Calculated properties

rhombohedral ScCrO3 (scandium chromite) in R3c by r2SCAN+U → total magnetic moment per atom 0.00 μB per atom
rhombohedral Ta5GeC4 in R3m by DFT-r2SCAN → E_f -0.59 eV atom⁻¹
monoclinic CsMo2O2(PO4)(P2O7) in P2_1 by r2SCAN+U → cell volume per atom 15.8 Å³/atom
cubic TiAuIn in F-43m by DFT-r2SCAN → E_f -0.38 eV atom⁻¹